Crystal & Space group & Case & Functional & Remark & Result \\
\hline
cubic In2O3 & - & Gd_In defect, 24d Wyckoff site with 6 oxygen neighbors, average site–O distance 2.19 Å & r2SCAN meta-GGA & - & Bader charge of the Gd atom (defect charge 0) 2.19 e \\
tetragonal SnO & - & Gd_Sn defect & r²SCAN+rVV10 & - & Bader charge of the Gd atom (defect charge +1) 2.06 e \\
4H-SiC & P63mc, hexagonal & Gd_C defect, 2a site, CN = 4 (Si), d_avg = 1.89 Å & r2SCAN meta-GGA & - & Bader charge of the Gd atom (defect charge -1) 1.20 e \\
α-Si3N4 & P31c & Gd on Si's site, on the 6c site with 4 N neighbours at a mean 1.74 Å & r2SCAN meta-GGA & - & Bader charge of the Gd atom (defect charge +1) 2.06 e; Bader charge of the Gd atom (defect charge -1) 1.95 e \\
ZnInGaO4 & R3m, rhombohedral & Gd_Ga defect & r2SCAN meta-GGA & - & Bader charge of the Gd atom (defect charge 0) 2.13 e \\
hexagonal La2O3 & P-3m1, trigonal & Gd_La defect & r2SCAN meta-GGA & may be far off, from a poor partition & Bader charge of the Gd atom (defect charge +2) 2.15 e; Bader charge of the Gd atom (defect charge 0) 2.15 e \\
monoclinic Ga2O3 & - & Gd_Ga defect, 4i lattice site, nearest-neighbour shell of 6 O atoms, mean separation 2.00 Å & r2SCAN meta-GGA & - & Bader charge of the Gd atom (defect charge 0) 2.19 e \\
zinc blende InP & - & Gd_In defect & r²SCAN+rVV10 & - & Bader charge of the Gd atom (defect charge 0) 1.72 e \\